Computed values

With r²SCAN+rVV10, we obtain for I4/mmm In(110) on P63mc CdS(11-20) a shortest distance across of 2.59 Å and an interface dipole of -0.85 eV.